Simulation summary

Within PBE, orthorhombic tungsten molybdenum iron boride WMoFeB2 in Cmmm is found to have a DOS within ~0.2 eV of EF of 0.504 states/eV per atom, a spin polarisation in the vicinity of the Fermi level of -33.24 % and a maximum site-projected spin moment of 1.543 μB.
Within PBE, HgTiNSb in P3m1 (at 8 GPa) (remark: doubtful) is found to have a DOS within ~0.2 eV of EF of 0.131 states/eV per atom.
Within PBEsol, tetragonal Ba2CuTeO6 in I4/mmm is found to have a DOS within ~0.2 eV of EF of 0.158 states/eV per atom, a Voigt–Reuss–Hill shear modulus of 38.10 GPa, a Hill-averaged Young's modulus of 101.1 GPa, a maximum site-projected spin moment of 0.545 μB, an isotropic Poisson ratio (VRH) of 0.327 and a longitudinal sound velocity vl (polycrystalline) of 4.597 km s⁻¹.
tetragonal yttrium copper oxide Y2CuO4 in I4/mmm (at p = 6 GPa) was studied in LDA (remark: doubtful), where its DOS within ~0.2 eV of EF equals 0.097 states/eV per atom.
hexagonal SbBN2 in P-6m2 was studied in TPSS, where its DOS within ~0.2 eV of EF equals 0.455 states/eV per atom and its Fermi velocity averaged over the Fermi surface equals 4.662 10⁵ m/s.
Pb5C3Ge2 in Imm2 was studied in PBE, where its DOS within ~0.2 eV of EF equals 0.171 states/eV per atom.
Within PBEsol, ErRh3C in Pm-3m (remark: doubtful: the run may have ended in a false, metastable or unconverged electronic or spin state) is found to have a DOS within ~0.2 eV of EF of 3.875 states/eV per atom, a spin polarisation in the vicinity of the Fermi level of -91.37 % and a maximum site-projected spin moment of 2.617 μB.
Within AM05, GaSb3N4 in P-43m is found to have a DOS within ~0.2 eV of EF of 0.459 states/eV per atom.
Within revPBE, tetragonal GaAl2 intermetallic in I4/mmm is found to have a DOS within ~0.2 eV of EF of 0.424 states/eV per atom.
Within MS2, trigonal niobium chromium nitride NbCrN2 in P3m1 is found to have a DOS within ~0.2 eV of EF of 0.510 states/eV per atom, a Fermi velocity averaged over the Fermi surface of 3.542 10⁵ m/s, a spin polarisation in the vicinity of the Fermi level of 6.87 % and a maximum site-projected spin moment of 1.913 μB.
NaBaIn2GaP4 in P-42m (-1.5% uniaxial strain along [001]) was studied in PBEsol+D3(BJ) (remark: doubtful), where its DOS within ~0.2 eV of EF equals 0.054 states/eV per atom.
ErYInCd in F-43m was studied in PBEsol, where its DOS within ~0.2 eV of EF equals 2.000 states/eV per atom, its Fermi velocity averaged over the Fermi surface equals 1.332 10⁵ m/s, its spin polarisation in the vicinity of the Fermi level equals -64.68 % and its maximum site-projected spin moment equals 2.434 μB.